We ran r2SCAN+rVV10 on ruthenium cluster (n = 4) on a bare monoclinic-phase WO₃(001) substrate (lowest-energy flat-lying configuration) (remark: the flat form isn't level) and found that its closest Ru···Ru contact within the cluster is 2.22 Å, its shortest distance to a surface O atom is 1.99 Å, its cluster net charge from Bader analysis is 1.66 e, its cluster net spin magnetic moment from Hirshfeld analysis is 1.8 μB and its adhesion energy of the cluster to the support, without cluster relaxation energy (positive = attractive) is 7.17 eV.